According to r2SCAN, an O atom (bonded to 2 Ga and 2 Zn; 3.84 Å from the defect) at an O vacancy with one H 2.6 Å away (charge -1; as H on metal; the missing O was bonded to 2 In and 2 Zn; the metals nearest to the vacant site are In at 1.6 Å, In at 2.0 Å, Zn at 2.2 Å, Zn at 2.3 Å and Ga at 3.4 Å) in low-density amorphous InGaZnO$_4$ (5.24 g/cm³) (remark: not checked against measurements; a learned potential made the glass; metals trap two of the electrons, and in HSE06 such forms are almost never as stable as charge +1; without the cell's charged background, about 0.2 eV higher per unit of positive charge; with the core hole its sign may differ) has an initial-state chemical shift of the O 1s binding energy from its mean in the defect-free film of 0.31 eV and a defect-induced initial-state shift in the O 1s binding energy of the same atom of -0.39 eV.